Calculated properties

GaAlP2 in No. 5, neutral phosphorus-on-gallium antisite defect (site 1 of 4), 32-atom cell, chemical potentials of the pure elements
functional: mBEEF
remark: doubtful: it includes the strain energy of another functional's geometry
defect formation enthalpy ΔH_f: 3.3 eV